Simulation summary

compound; system; functional; remark; result
amorphous InGaZnO_x (In/Ga/Zn molar ratio 4/2/3); "O atom (bonded to 2 In, 1 Ga and 1 Zn; 2.28 Å from the defect) at an O vacancy holding one H (charge -1; as H on metal; the missing O was bonded to 2 In and 2 Zn; nearest metals Zn at 1.8 Å, Zn at 1.9 Å, In at 2.1 Å, In at 2.5 Å and Zn at 3.6 Å)"; DFT-r2SCAN; "not checked against measurements; a learned potential made the glass; it may ionize in a larger cell; metals trap two of the electrons, and in HSE06 such forms are almost never as stable as charge +1; without the cell's charged background, about 0.2 eV higher per unit of positive charge; with the core hole its sign may differ"; "initial-state ΔBE(O 1s) vs. the O mean in the defect-free film 0.07 eV; O 1s BE shift (initial state only, same atom, defective minus pristine) 0.29 eV"
MoCl4(a) → MoCl3(a) + Cl(a) on the Mo(110) surface with a preadsorbed oxygen density of 10.7 atoms/nm²; surface cell area 1.12 nm²; harmonic transition-state theory on rev-vdW-DF2; "this method missed its lab check on clean surfaces' barriers; it may split as it lands; a ligand has nearly left the adsorbed molecule; the layer has a lower arrangement that the search missed; may be too fast, as any rise to the separated fragments isn't counted"; "log10(kf/s⁻¹) at 200 °C 12.0; log10(kf/s⁻¹) at 300 °C 12.1; log10(kf/s⁻¹) at 400 °C 12.1"
w-Al0.75Sc0.25N:Ga with Ga at 8.33% of cation sites; (0001) epitaxial film, 0% biaxial strain, alloy modeled by one Al32Sc12Ga4N48 SQS; r2SCAN+rVV10; this method missed its lab check; kt^2 14.3 %
monoclinic Ga2O3; titanium–carbon complex (Ti(Ga)–C(O)), energetically preferred configuration in each charge state; DFT-HSE06; not checked against measurements; "minimum eigenvalue of the elastic dipole tensor P(q = -1), electron chemical potential at the VBM (positive for a defect that expands the host) 9.0 eV; intermediate principal value of the elastic dipole tensor (positive = expansive) for charge state -1, Fermi level at the VBM 10.8 eV; P_max(q = -1, EF = E_VBM), largest eigenvalue of the elastic dipole tensor (positive = expansion) 12.3 eV"
loss of H⁺ and H2O from the neutral complex [CoCl2(H2O)4] to form [CoCl2(OH)(H2O)2]⁻ in water; -; ωB97M-V/C-PCM//B3LYP-D4 with no outer waters and a literature proton hydration energy; the same calculation in ωB97M-V/SMD missed its lab check; pK_a at 25 °C 10.7
bare W(110) surface; reaction pyridine → C5H4N* + H* (by C-H scission), 1.13 nm² supercell; r2SCAN+rVV10; -; "Bader charge on the reacting W atom in the transition state 0.33 e; Bader charge on the reacting C atom in the transition state -0.01 e; Bader charge on the reacting H atom in the transition state -0.13 e"
the reaction SiCl3N(CH3)2* → SiCl2N(CH3)2* + Cl* on Si-terminated NiSi2(111); -; rev-vdW-DF2; -; "Si-Cl bond length in the transition state (breaking bond) 2.09 angstrom; TS imaginary mode frequency with a frozen slab (absolute value) 98 cm-1; net Bader charge of the adsorbate at the transition state -0.34 e; zero-point energy contribution to the forward activation barrier -0.01 eV"
H3PO4 attack on a Ge(OH)3-OGeH3 cluster representing GeO2 with Ge–O bond rupture in aqueous medium; plus 3 explicit H2O, etchant conc. 1 M, proceeding associatively; ωB97M-V/SMD//B3LYP-D4; "this method missed its lab check; the change with temperature is unreliable"; "ΔG‡(80 °C, largest rise from reactants or any earlier minimum) 47.4 kJ mol⁻¹; per-bond log10 TST rate (rate in s⁻¹) for 1 M etchant at T = 80 °C 5.9; ΔG‡(160 °C, largest rise from reactants or any earlier minimum) 66.4 kJ mol⁻¹; per-bond log10 TST rate (rate in s⁻¹) for 1 M etchant at T = 160 °C 5.0"
a-Si3N4 slab terminated by NH2 (4.3 nm⁻²) and NH (4.3 nm⁻²); "H2 adsorbed on a full inhibitor layer of benzenethiol (bound by PhSH + NH2* → C6H5S* + NH3; 3.4 per nm²), 1.16 nm² supercell"; transition-state theory on r2SCAN+rVV10; "this method missed its lab check on layers' densities and losses; one patch of a glass that a learned potential made; the slab has a lower form"; "log10 of the pre-exponential factor for molecular desorption in s⁻¹ at 250 °C 12.7; log10 of the rate coefficient for molecular desorption in s⁻¹ at 250 °C 12.9; log10 of the rate coefficient for molecular desorption in s⁻¹ at 350 °C 12.9; log10 of the rate coefficient for molecular desorption in s⁻¹ at 450 °C 12.8"
bare Ir(111) following fluorine adsorption, 11.8 × 10¹⁴ cm⁻² F added; 0.76 nm² surface cell; r2SCAN+rVV10; from a provisional projection; "⟨ICOHP⟩ of F–Ir bonds, added F bound to 1 Ir -4.39 eV; average F–Ir ICOBI of added F atoms coordinated to 1 Ir 0.50"
Al2MgO4 spinel; boron substituting for magnesium; DFT-HSE06; "a lower state may be missing; a charge may not be stable; this method missed its lab check on levels"; "zero-phonon line energy E_ZPL for capture of a hole by the defect with charge 0 6.77 eV; lattice reorganization energy λ (h⁺ capture, initial q = 0) 2.65 eV; mean phonon energy Eph for capture of a hole by the 0 charge state 90 meV; lower bound to the Huang-Rhys S factor for hole capture at a centre in charge state 0 29.5; classical barrier height Eb for nonradiative h⁺ capture at q = 0 1.60 eV; Eem (radiative h⁺ capture, initial charge 0) 4.12 eV"
aqueous cleavage of the Sn-O bond of Sn(OH)3-OGa(OH)2(H2O) (a cluster model of an oxide of In, Ga, Zn or Sn, such as IGZO or ITO) by HCl; microsolvated by 3 additional H2O, c(preassociated etchant) = 1 mol/L, entering ligand first adds to the metal center; ωB97M-V/SMD//B3LYP-D4; "this method missed its lab check; includes the metal's uptake of water; the metal may hold too few waters; forms with a further bridge, which can be much lower, were left out"; Gibbs free energy of the product complex relative to the separated reactants at 25 °C -73.9 kJ mol⁻¹